First-principles data

With DFT (r2SCAN), we obtain for Ti5Sn3O (P6_3/mcm, hexagonal) a formation energy per atom of -0.92 eV/atom.
With hybrid DFT (HSE06), we obtain for ilmenite-type cadmium metastannate a volume of 13.0 Å³/atom.
With DD-r2SCANH with spin-orbit coupling, we obtain for LiSbO2 (C2/c, monoclinic) a calculated bandgap of 2.43 eV.
Calculations on ScHfF7 (Cmme, orthorhombic) (temperature: 300) with Boltzmann equation in PET-MAD, on a structure that the potential relaxed and DFT didn't yield a MLIP-BTE ⟨κ_lat⟩ at 300 K of 4.10 W/m-K, a lattice contribution to the thermal conductivity at 300 K, maximum over all directions (Boltzmann transport, machine-learnt potential) of 4.48 W/m-K, a smallest eigenvalue of κ_lat (ML potential, phonon BTE, T = 300 K) of 3.89 W/m-K, a κL anisotropy (max/min) at 300 K from the phonon BTE with an ML potential of 1.15, an average isotopically pure lattice thermal conductivity at 300 K (BTE, machine-learning potential) of 4.10 W/m-K and an average phonon linewidth-to-frequency ratio at 300 K from the Boltzmann transport equation with a machine-learned interatomic potential of 4.5 %.
With r2SCAN+U, we obtain for NaVF3 (Pnma, orthorhombic) a magnetic moment per atom of 0.00 μB per atom.
Calculations on RbGaH4 (I41/amd) with DFT (r2SCAN) yield a density ρ of 2.70 g cm⁻³, an energy above the convex hull of competing phases of 7 meV per atom and a crystal binding energy relative to isolated atoms of 2.41 eV/atom.
Calculations on Ca7SCl12 (R-3) with DFT (r2SCAN) yield a formation energy per atom of -2.69 eV/atom.
Calculations on 2H-MoSe2 (P63/mmc) with r2SCAN+rVV10 yield a frequency of the lowest-lying optical mode of 25 cm-1 and a highest zone-centre phonon wavenumber with the longitudinal-optical (LO) correction of 355 cm-1.
With hybrid DFT (HSE06), we obtain for Mo2AsTeSe3 (P-3m1, trigonal) a calculated bandgap of 0.91 eV.
With DFT (r2SCAN), we obtain for lead molybdenum sulfide Chevrel phase a density ρ of 5.99 g cm⁻³, an energy above the convex hull of competing phases of -14 meV per atom, a crystal binding energy relative to isolated atoms of 4.81 eV/atom and a D(EF) of 0.54 per eV per atom. Experiment gives it a density of 6.18 g/cm³ (Chevrel).
With hybrid DFT (HSE06), we obtain for TlAlW2O8 (P-3m1, trigonal) a calculated bandgap of 6.10 eV.
With r2SCAN+rVV10, we obtain for Rb2TlBiF6 (Fm-3m) a density ρ of 5.18 g cm⁻³ and a crystal binding energy relative to isolated atoms of 3.74 eV/atom.
Calculations on Ni2PdCd2Zn (P4/mmm, tetragonal) with DFT (r2SCAN) yield an energy above the convex hull of competing phases of 59 meV per atom and a D(EF) of 0.42 per eV per atom.
With DFT (r2SCAN), we obtain for ThRu3C (Pm-3m, cubic) a solar absorptance αs (flat surface) of 50 %, a plasmonic figure of merit −ε′/ε″ at 633 nm of 0.00, an optical reflectance for 633 nm light of 45 %, a visible light transmission (VLT) at 10 nm film thickness of 27 %, a reflectivity difference ΔR between polarisations at λ = 633 nm of 0 points and a ratio of the second-largest to the largest principal plasma energy of 1.
Calculations on M-yttrium orthoniobate with a calculation of effective masses (r2SCAN on HSE06's structure, without spin-orbit coupling) yield a r²SCAN mean hole effective mass mh* of 2.19 m₀, an electron effective mass for density of states calculations of 3.64 m₀, an electron effective mass in the lightest direction of 1.09 m₀, an effective electron mass mn* in the direction of largest mass of 3.31 m₀, an energy of the next band above the CBM at the same k-point, relative to the CBM of 0.28 eV and a valence-band DOS effective mass of 2.52 m₀.
Calculations on Cs6KAgO2 (P-6m2) with DFT (r2SCAN) yield a volume of 53.3 Å³/atom.
With DFT (r2SCAN), we obtain for LiMgPtSb (F-43m, cubic) a density ρ of 8.32 g cm⁻³, a crystal binding energy relative to isolated atoms of 3.35 eV/atom and a D(EF) of 0.304 per eV per atom.
With a learned potential, on a structure that the potential relaxed and DFT didn't, we obtain for ZrOH (P4/nmm) a MLIP-relaxed volume (no DFT relaxation) of 10.29 Å³/atom, a formation energy from a machine-learning potential on its own relaxed structure without DFT relaxation of -2.025 eV/atom and a ΔE_MLIP vs. competing phases (MLIP-relaxed, not DFT-relaxed) of 179 meV per atom.
Calculations on Pt2SeS (P-4m2, tetragonal) with DFT (r2SCAN) (remark: without LO-TO splitting) yield a top zone-centre optical mode of 427 cm-1.
With r2SCAN+rVV10, we obtain for NaMn2AuP2 (I4mm) an electron effective mass for density of states calculations of 1.96 m₀, an electron effective mass in the lightest direction of 0.54 m₀, an effective electron mass mn* in the direction of largest mass of 23.54 m₀, an energy of the next band above the CBM at the same k-point, relative to the CBM of 1.17 eV, a valence-band DOS effective mass of 0.67 m₀ and a lowest hole effective mass in any crystal direction of 0.27 m₀.
Calculations on Ba2VN3 (Cmce, orthorhombic) with r2SCAN+rVV10 (remark: without LO-TO splitting) yield a top zone-centre optical mode of 919 cm-1.
Calculations on RbTlO2 (R-3m, rhombohedral) with DD-r2SCANH with spin-orbit coupling yield a calculated bandgap of 2.75 eV.
Calculations on LiNbO3-type ZnGeO3 (R3c) with hybrid DFT (HSE06) yield a calculated Eg^dir of 3.68 eV.
With r2SCAN with the coupling to phonons, we obtain for Zr2TcCd (P4/mmm) a r2SCAN Sommerfeld coefficient of 15.81 mJ/(mol K²).